Calculated properties

compound  space group  case  functional  energy of formation [eV/atom]  experimental value
Sn2ZnCdN4  #31  -  r2SCAN meta-GGA  0.03  -
Ga3Bi2La3O12  #230  -  r2SCANh  -2.51  -
In4P6O21  #5  -  r2SCAN meta-GGA  -2.23  -
NbAgO3  #12  -  r2SCAN meta-GGA  -2.10  -
AgNdO2  #166  -  r2SCAN meta-GGA  -2.31  -
AlNaCs2As2  #72  -  r2SCAN+rVV10  -0.75  -
Ti15CuCa16O48  #2  -  r2SCANh  -3.34  -
Zn2SeF2  #115  -  r2SCAN+rVV10  -1.60  -
Al3BeLiSi33C36  #8  -  r2SCANh  -0.26  -
ZnMg2S3  #36  -  r2SCAN meta-GGA  -1.42  -
CoTiGe  #216  -  r2SCAN meta-GGA  -0.45  -
CuAg2PSe4  #1  no spin  HSE06+D3  -0.17  -
Zr4GaP2Se4  #10  -  r2SCAN meta-GGA  -1.41  -
Sn2ZnMgAs4  #82  -  r2SCAN+rVV10  -0.32  -
SnO2  Pbcn  -  r2SCAN meta-GGA  -1.85  SnO2 (tetragonal, P42/mnm): formation enthalpy -1.9956 eV/atom (298 K)
PtFe2  #141  -  r2SCAN meta-GGA  -0.22  -
Al8O7Cl8  #35  -  r2SCAN+rVV10  -2.49  -
Pd3B  #167  -  r2SCAN meta-GGA  -0.28  -
VTiLa2NaKO8  #99  -  r2SCAN meta-GGA  -3.10  -
CoGeO4  #65  -  r2SCAN meta-GGA  -1.41  -
ZrHfBr8  #3  -  r2SCAN meta-GGA  -1.60  -
Cu2B2SeS3  #5  -  r2SCAN meta-GGA  -0.38  -
alpha-Y2Si2O7  -  -  DFT (PBEsol)  -3.27  -
Li4KCsSe2S  #129  -  HSEsol  -1.35  -